DFT results

CaZrF6 (P2_1/m), ISPIN = 1 / r2SCAN / density 4.24 g/cm³ / cohesive energy 5.78 eV/atom
ThAu2Al2 (I4/mmm) / PBEsol / density 11.29 g/cm³ / states at Fermi level 0.48 per eV per atom
KIr2Si2 (I4/mmm) / r2SCAN / density 8.56 g/cm³ / energy above competing phases 43 meV/atom / states at Fermi level 0.40 per eV per atom
BaMg2Ge2O7 (Cmcm) / r2SCAN / density 4.04 g/cm³ / energy above competing phases 33 meV/atom / cohesive energy 5.27 eV/atom
Cs2CrVBr6 (I4/mmm) / r2SCAN+U+rVV10 / density 4.62 g/cm³
Li2YF5 (Pmmn) / LDA / density 3.65 g/cm³
Pd2Al (Pnma) / r2SCAN / density 9.26 g/cm³ / energy above competing phases -28 meV/atom / cohesive energy 4.76 eV/atom / states at Fermi level 0.37 per eV per atom [expt.: density 9.339 g/cm³ (X-ray)]
Sr3Al2Ge4 (C2/m) / r2SCAN / density 4.56 g/cm³ / energy above competing phases -1 meV/atom / cohesive energy 3.71 eV/atom / states at Fermi level 0.02 per eV per atom
BiGaTe (R-3m) / r2SCAN+D4 / density 6.65 g/cm³ / energy above competing phases 44 meV/atom / states at Fermi level 0.05 per eV per atom
SrSn3 (Pm-3m) / r2SCAN / density 6.47 g/cm³ / energy above competing phases 82 meV/atom / cohesive energy 3.27 eV/atom / states at Fermi level 0.25 per eV per atom
Sc2BC2 (I4/mmm) / r2SCAN+rVV10 / density 3.52 g/cm³ / energy above competing phases -23 meV/atom / cohesive energy 6.75 eV/atom / states at Fermi level 0.34 per eV per atom
Rb2TaNbO6 (Ima2) / r2SCAN / density 5.85 g/cm³ / cohesive energy 6.06 eV/atom
Hg2GeTe4 (I-4) / r2SCAN+rVV10 / density 7.17 g/cm³ / energy above competing phases -24 meV/atom / cohesive energy 2.35 eV/atom
MgZn(SeCN)4 (P-1) / r2SCAN / density 2.93 g/cm³ / energy above competing phases 360 meV/atom / cohesive energy 4.47 eV/atom
Na23Ba6B30 (Pmmm) / r2SCAN / density 2.09 g/cm³ / energy above competing phases 30 meV/atom / cohesive energy 4.04 eV/atom / states at Fermi level 0.20 per eV per atom
Bi2Sn3Se6 (C2/m) / r2SCAN+rVV10 / density 6.61 g/cm³ / energy above competing phases 39 meV/atom / cohesive energy 3.30 eV/atom / states at Fermi level 0.01 per eV per atom [expt.: Bi2Sn3Se6 (cubic, Fm-3m): density 6.5578 g/cm³ (calculated from X-ray cell)]
Ag2CuTaSe4 (P-42m) / PBE / density 5.71 g/cm³ / energy above competing phases -7 meV/atom / cohesive energy 3.88 eV/atom
IrBr2F2 (Cmmm) / optB86b-vdW / density 7.20 g/cm³ / energy above competing phases -57 meV/atom / states at Fermi level 0.54 per eV per atom
CaNiN (P-6m2) / r2SCAN+rVV10 / density 3.55 g/cm³ / cohesive energy 4.58 eV/atom
SrIn2Cl4 (I-42d) / r2SCAN+rVV10 / density 3.93 g/cm³ / energy above competing phases 65 meV/atom / cohesive energy 3.55 eV/atom
BaCu4S3 (Cmcm) / r2SCAN / density 5.64 g/cm³ / energy above competing phases 9 meV/atom / cohesive energy 4.10 eV/atom
MgPdZn2 (F-43m) / r2SCAN / density 7.27 g/cm³ / cohesive energy 2.56 eV/atom / states at Fermi level 0.267 per eV per atom
ZrBeB (Pmma) / r2SCAN / density 5.22 g/cm³ / energy above competing phases 38 meV/atom / cohesive energy 5.84 eV/atom / states at Fermi level 0.29 per eV per atom
TaWAl6 (P4/mmm) / LDA / density 7.35 g/cm³ / states at Fermi level 0.44 per eV per atom
BiPtBr (P4/nmm) / r2SCAN+rVV10 / density 10.65 g/cm³ / energy above competing phases 74 meV/atom / cohesive energy 3.79 eV/atom / states at Fermi level 0.33 per eV per atom
NaAlSn2P4 (I-4) / r2SCAN / density 3.45 g/cm³ / energy above competing phases 128 meV/atom / cohesive energy 3.34 eV/atom
La2AgSBr5 (Cm) / r2SCAN / density 5.13 g/cm³ / cohesive energy 4.19 eV/atom
Sc2Cu4As5 (I4/mmm) / r2SCAN+rVV10 / density 6.68 g/cm³ / energy above competing phases 23 meV/atom / cohesive energy 4.23 eV/atom / states at Fermi level 0.33 per eV per atom
ZrCu4Sn (F-43m) / r2SCAN / density 8.70 g/cm³ / energy above competing phases 155 meV/atom / cohesive energy 4.15 eV/atom / states at Fermi level 1.00 per eV per atom
LaThTaO6 (P-62c) / r2SCAN / density 8.19 g/cm³ / energy above competing phases 46 meV/atom / cohesive energy 7.57 eV/atom
HgIn2S4 (R3m) / r2SCAN+rVV10 / density 5.40 g/cm³ / energy above competing phases 117 meV/atom / cohesive energy 3.16 eV/atom / states at Fermi level 0.05 per eV per atom [expt.: HgIn2S4 (spinel, Fd-3m): density 5.79 g/cm³]
BaCdSi (P6_3/mmc) / r2SCAN / density 5.15 g/cm³ / energy above competing phases -6 meV/atom / cohesive energy 3.03 eV/atom / states at Fermi level 0.12 per eV per atom